Computed values

Cd4BeSe5 [No. 82] by strained cells' stresses (r2SCAN+rVV10) → longitudinal modulus CL as entered in AMSET 84 GPa